[DFT-HSE06] tetragonal Ag2 Cu1 Sb1 Se4 [No. 121], Mg replacing Ag, 1/8 substitution: density of states within about 0.4 eV of the Fermi level = 0.171 states/eV per atom
[DFT-PBEsol] ZrTi2MoN2 [P2/m], B substituting for N (next to 4 Ti and 2 Zr), 1 in 8: density of states within about 0.4 eV of the Fermi level = 0.617 states/eV per atom